strontium aluminum iridium oxide (Sr6AlIr2O12) (C2/m, #12) by r2SCAN meta-GGA -> DOS at the Fermi level 0.056 per eV per atom
scandium nickel germanide (Sc4NiGe3) (Pmm2, #25) by r2SCAN meta-GGA -> nearest-neighbour bond length d(Ni–Ge) 2.48 Å, first-neighbor distance r(Ge–Ge) 2.58 Å, nearest-neighbour bond length d(Sc–Ni) 2.71 Å, nearest-neighbour bond length d(Sc–Ge) 2.77 Å
HgMnGa4Se8 (C2) by r2SCAN+rVV10 -> average Bader volume of Hg 25.6 Å3, average Bader volume of Mn 15.4 Å3, average Bader volume of Ga 14.6 Å3, average Bader volume of Se 31.5 Å3
barium lanthanum gallium sulfide (BaLaGaS4) (P21/m, #11) by r2SCAN+rVV10 -> average Bader volume of Ba 26.8 Å3, average Bader volume of La 21.0 Å3, average Bader volume of Ga 11.5 Å3, average Bader volume of S 30.0 Å3
Li2BeSiS4 (I-4) by HSE06 hybrid DFT -> computed E_g 4.24 eV
scandium titanium nitride (Sc4TiN5) (I4/mmm, #139) by r2SCAN meta-GGA -> modulus of rigidity (G) 177 GPa, Young modulus 422 GPa, ν 0.19, ρ 4.52 g/cm3, bulk modulus (K) 226 GPa, universal anisotropy index A^U 0.01
gold indium antimonide (Au4InSb) (Cm, #8) by r2SCAN meta-GGA -> bare plasma frequency ω_pl 5.62 eV, root mean square (RMS) electron velocity on the Fermi surface 10.2 ×10⁵ m/s, product of electrical resistivity ρ and carrier mean free path λ 17.0 ×10⁻¹⁶ Ω m², minimum plasma energy ħω_p 3.07 eV, ω_p,max 6.54 eV, product of resistivity and electron mean free path along the most favourable axis 12.8 ×10⁻¹⁶ Ω m²
Cs2KTlAs2 (Ibam) by r2SCAN+rVV10 -> Cs 5p electron count per atom (filled states) 5.9, normalized first moment of the occupied Cs 5p projected density of states about the VBM -9.55 eV, K 3p electron count per atom (filled states) 6.0, normalized first moment of the occupied K 3p projected density of states about the VBM -14.51 eV, Tl 6s electron count per atom (filled states) 1.3, normalized first moment of the occupied Tl 6s projected density of states about the VBM -5.95 eV